DFT results

Y2MgCu2 (P4/mbm) / r²SCAN / yttrium electric field gradient (Vzz): -2.72 ×10²¹ V/m² / EFG asymmetry parameter η at the Y site: 0.56 / magnesium electric field gradient (Vzz): 1.15 ×10²¹ V/m² / EFG asymmetry parameter η at the Mg site: 0.00 / magnitude of the Mg quadrupole coupling constant: 5.54 MHz / maximum magnesium nuclear quadrupole resonance (NQR) frequency: 1.66 MHz
tetragonal SrGa₅ (I4/mmm, #139) / r²SCAN / position of the reflectivity dip: 470 nm / minimum reflectance of the dip: 57 %
hexagonal TmNi₄B (P6/mmm, #191) / r²SCAN / ε″ (interband, 0.5 eV): 81 / ε″ (interband, 0.75 eV): 64 / ε″ (interband, 1 eV): 46 / ε″ (interband, 1.25 eV): 31 / ε″ (interband, 1.5 eV): 27 / ε″ (interband, 2 eV): 25
tetragonal Y₅SbTe₄ (I4/mmm, #139) / r2SCAN+rVV10 / unscreened plasma energy of the conduction electrons: 3.82 eV / minimum unscreened plasma energy over polarizations: 1.99 eV / lowest plasmon energy: 15.79 eV / absorptance averaged over the solar spectrum in the opaque limit: 55 % / fraction of daylight transmitted by a 10-nm-thick film: 65 % / spectral width of the indefinite-permittivity range: 0.29 eV
Ba4B2ON4 (Cmce) / r2SCAN shifted to the HSE06 gap / direct optical absorption onset E_onset at 1 μm⁻¹: 4.27 eV / calculated energy difference ΔE (absorption onset minus band gap): 0.27 eV / direct optical absorption onset E_onset at 10 μm⁻¹: 4.56 eV / direct-transition absorption coefficient α(589 nm): 0.00 per μm / photovoltaic efficiency limit of a 0.5 μm film from direct optical transitions: 0.0 %
CoTi4(PO4)6 (R-3) / r2SCAN+U / mean Co Bader volume: 10.9 Å³ / mean Ti Bader volume: 6.8 Å³ / mean P Bader volume: 2.8 Å³ / mean O Bader volume: 15.7 Å³
cubic TiCoPtIn (F4̄3m, #216) / r2SCAN with spin–orbit coupling / orbital moment μL of Ti for spins parallel to the a axis: 0.011 Bohr magnetons / orbital moment μL of Co for spins parallel to the a axis: 0.038 Bohr magnetons / orbital moment μL of Pt for spins parallel to the a axis: 0.017 Bohr magnetons
tetragonal Ba₂In₄Ga₃Al (P4̄m2, #115) / r²SCAN / Ga 4s electron count per atom (filled states): 1.2 / band center ε_4s − EF of occupied Ga states: -6.39 eV / Ga 4p electron count per atom (filled states): 2.4 / band center ε_4p − EF of occupied Ga states: -2.93 eV / Al 3p electron count per atom (filled states): 2.1 / band center ε_3p − EF of occupied Al states: -3.07 eV
trigonal CsAgSiF₆ (P312, #149) / r²SCAN / energy above the convex hull: 27 meV/atom / cohesive energy: 4.42 eV atom⁻¹ / theoretical density: 3.71 g/cm^3
tetragonal Ba₃BeON₂ (P4/mmm, #123) / r²SCAN / energy separation between the two highest valence bands: 0.00 eV
monoclinic OsBr₆F₂ (P2₁/c, #14) / r2SCAN+rVV10 / Os 5d electron count per atom (filled states): 5.9 / osmium 5d band centre (filled states only, valence band top at zero): -3.27 eV / Br 4p electron count per atom (filled states): 5.0 / bromine 4p band centre (filled states only, valence band top at zero): -2.65 eV / F 2p electron count per atom (filled states): 5.5 / fluorine 2p band centre (filled states only, valence band top at zero): -4.64 eV
monoclinic RbAg₂F₅ (C2/c, #15) / r²SCAN / energy above the convex hull: 41 meV/atom / cohesive energy: 3.11 eV atom⁻¹ / theoretical density: 4.62 g/cm^3